NH4AgAl2(NH3)F8 in No. 1; r²SCAN; bulk modulus 43 GPa
SrY2F8 in No. 12; r²SCAN0; theoretical band gap 10.71 eV
SrSnF6 in P42/m; rev-vdW-DF2; theoretical band gap 5.08 eV
YTeCl in No. 62; r²SCAN+rVV10; bulk modulus 32 GPa